First-principles data

compound & space group & case & theory & remark & result \\
\hline
AlN & #186 & decohesion at a (10$\bar{1}$0) layer of interstitial hydrogen atoms, wurtzite-type, 1 H per 2 planar primitive cells (3.24 at./nm²), electrically neutral cell, fracture through the 1.79 Å gap between atomic planes, Al and N in the outermost layer of each face & HSE06 on r2SCAN geometries & not checked against measurements; may depend on the slab's thickness & relaxed ΔW$_{sep}$ per H atom (bulk-to-surface E$_{seg}$, negative if embrittling) -3.27 eV; relative change in relaxed work of separation with respect to the pure crystal -36.3 %; relaxed work of separation W$_{sep}$ (both surfaces combined) 2.97 J/m² \\
Al$_2$O$_3$ & #167 & decohesion at a (01$\bar{1}$2) layer of interstitial hydrogen atoms, corundum-structured, H coverage of the cleavage plane 2 per primitive (1×1) cell or 8.2 nm⁻², uncharged cell, cleaved at a 1.35 Å gap between atomic layers, O as the outer layer of each face & HSE06 on r2SCAN geometries & not checked against measurements; may depend on the slab's thickness & relaxed ΔW$_{sep}$ per H atom (bulk-to-surface E$_{seg}$, negative if embrittling) -1.70 eV; relative change in relaxed work of separation with respect to the pure crystal -61.3 %; relaxed work of separation W$_{sep}$ (both surfaces combined) 1.407 J/m² \\
Mo & Im-3m & cleavage through a sheet of interstitial H in the (110) plane, 3.56 H per nm² or 1 per 4 primitive cells of the plane, neutral cell, cut between atomic planes 2.23 Å apart & PBEsol on rescaled r2SCAN geometries & - & relaxed ΔW$_{sep}$ per H atom (bulk-to-surface E$_{seg}$, negative if embrittling) -1.36 eV; relative change in relaxed work of separation with respect to the pure crystal -12.6 % \\
Co & #194 & decohesion at a (0001) layer of interstitial hydrogen atoms, 2 H per primitive in-plane unit cell (planar density 38.25 × 10¹⁴ cm⁻²), electrically neutral cell, fracture plane between layers originally 1.98 Å apart & DFT-PBEsol & - & relaxed ΔW$_{sep}$ per H atom (bulk-to-surface E$_{seg}$, negative if embrittling) -0.59 eV; relative change in relaxed work of separation with respect to the pure crystal -71.7 % \\
Al & #225 & decohesion at a (111) layer of interstitial hydrogen atoms, 3.63 H atoms/nm² (1 per 4 primitive surface cells), charge-neutral supercell, cleaved between atomic layers 2.30 Å apart & RPBE on rescaled r2SCAN geometries & - & relaxed ΔW$_{sep}$ per H atom (bulk-to-surface E$_{seg}$, negative if embrittling) -0.55 eV; relative change in relaxed work of separation with respect to the pure crystal -20.4 % \\
InP & #216 & decohesion at a (110) layer of interstitial hydrogen atoms, 4.05 H/nm² (1 per primitive 2D cell) in the cleavage plane, charge-neutral cell, interlayer spacing of 2.09 Å at the cut, both faces terminated by In and P & r2SCAN+rVV10 on r2SCAN geometries & not checked against measurements & relaxed ΔW$_{sep}$ per H atom (bulk-to-surface E$_{seg}$, negative if embrittling) -1.30 eV; relative change in relaxed work of separation with respect to the pure crystal -50.0 %; relaxed work of separation W$_{sep}$ (both surfaces combined) 0.840 J/m² \\
Cu & #225 & decohesion at a (111) layer of interstitial hydrogen atoms, 9.04 H atoms/nm² (1 per 2 primitive surface cells), charge-neutral supercell, cleaved between atomic layers 2.06 Å apart & PBEsol on rescaled r2SCAN geometries & - & relaxed ΔW$_{sep}$ per H atom (bulk-to-surface E$_{seg}$, negative if embrittling) -0.66 eV; relative change in relaxed work of separation with respect to the pure crystal -29.4 % \\
N$_4$Si$_3$ & #176 & decohesion at a (10$\bar{1}$0) layer of interstitial hydrogen atoms, β-Si$_3$N$_4$ structure, H areal density 4.53 nm⁻² (1 per primitive 2D cell), charge-neutral cell, cleaved at an interlayer spacing of 1.24 Å, both surfaces Si-terminated & r2SCAN+rVV10 on r2SCAN geometries & not checked against measurements; may depend on the slab's thickness & relaxed ΔW$_{sep}$ per H atom (bulk-to-surface E$_{seg}$, negative if embrittling) -4.50 eV; relative change in relaxed work of separation with respect to the pure crystal -61.9 %; relaxed work of separation W$_{sep}$ (both surfaces combined) 2.02 J/m² \\
Ru & #194 & decohesion at a (0001) layer of interstitial hydrogen atoms, 1 H per primitive in-plane unit cell (planar density 15.79 × 10¹⁴ cm⁻²), electrically neutral cell, fracture plane between layers originally 2.13 Å apart & r2SCAN+rVV10 on r2SCAN geometries & - & relaxed ΔW$_{sep}$ per H atom (bulk-to-surface E$_{seg}$, negative if embrittling) -0.89 eV; relative change in relaxed work of separation with respect to the pure crystal -35.2 % \\
Si & #227 & decohesion at a (111) layer of interstitial hydrogen atoms, 1.95 H atoms/nm² (1 per 4 primitive surface cells), charge-neutral supercell, cleaved between atomic layers 2.36 Å apart & r2SCAN+rVV10 on r2SCAN geometries & not checked against measurements; may be of another magnetic state; may depend on the slab's thickness; less certain, as the guest may lift the face's reconstruction & relaxed ΔW$_{sep}$ per H atom (bulk-to-surface E$_{seg}$, negative if embrittling) -2.45 eV; relative change in relaxed work of separation with respect to the pure crystal -23.2 %; relaxed work of separation W$_{sep}$ (both surfaces combined) 2.53 J/m² \\